amorphous multicomponent oxide with In, Ga and Zn cations in a mole ratio of 3:2:1, O atom (neighbours Ga at 2.02 Å (which has 4 O), In at 2.17 Å (6 O), In at 2.23 Å (6 O), In at 2.23 Å (5 O); 2.44 Å from the defect) at an O vacancy holding one H (charge +1; as H on metal; the missing O was bonded to 2 In and 1 Ga; nearest metals Ga at 1.8 Å, In at 2.2 Å, In at 2.3 Å, In at 3.6 Å and Ga at 3.7 Å) / LAK on r2SCAN geometries (remark: such values missed their lab check; a learned potential made the glass) / ¹⁷O quadrupolar coupling constant C_Q 2.94 MHz / electric field gradient asymmetry parameter 0.48